Within r2SCAN+rVV10, P-6m2 LiPd(10-11) on Immm Nb3B4(011) is found to have a work of separation of 3.39 J/m², a shortest distance across of 2.08 Å and a contact potential of -1.79 eV.